{"formula": "gaseous SbCl3(thf)", "case": "name: trichloro(tetrahydrofuran)antimony", "xc": "ωB97M-V//ωB97X-D3(BJ)", "proportion of Cl 3p character in the vertically ionised molecular orbital [%]": 48, "proportion of Sb 5p character in the vertically ionised molecular orbital [%]": 20, "proportion of Sb 5s character in the vertically ionised molecular orbital [%]": 19, "proportion of O 2p character in the vertically ionised molecular orbital [%]": 7, "r_rms (ionized orbital, vertical ionization) [Å]": 2.3}